DFT results

crystal, system, theory, remark, Si-29 contact hyperfine constant [MHz], silicon-29 dipolar hyperfine coupling constant (A∥ − A_iso)/2 [MHz]
c-elemental silicon, "indium-vacancy complex, charge 0, spin 1/2, about C2h symmetry, nucleus: Si with 4 Si at 2.36 to 2.38 Å, 3.93 Å from the atom with the most spin, mean of 2 alike", PBEsol on HSE06 geometries, sensitive to the k-mesh; the isotropic part lacks core polarization, -9.88, -1.53